Computed values

Task: estimate the PET-OMat-S (machine-learned potential) result for Ge2Ga2Te5 [P-3m1] (remark: doubtful: it includes the strain energy of another functional's geometry).
Answer: formation energy -0.13 eV/atom

Q: What does GGA-PBE give for LaTiO3 [P3m1]?
A: The formation energy is -2.89 eV/atom.